First-principles data

YInN2 [P4/nmm], (1 0 0) facet, d_slab = 5.2 Å / DFT (PBEsol) (remark: doubtful: it includes the strain energy of another functional's geometry) / E_surf 2.2 J/m^2
KYS2 [R-3m], (11-20) facet, d_slab = 8.1 Å / r2SCAN meta-GGA / E_surf 0.7 J/m^2
pseudobrookite-type MgTi2O5, (0 0 1) facet, d_slab = 10.1 Å / PET-OMAD-S (machine-learned potential) / E_surf 1.3 J/m^2
Ni3Fe [Pmmn], (100) surface, 6.0 Å film / SevenNet-l3i5 (machine-learned potential) / E_surf 2.2 J/m^2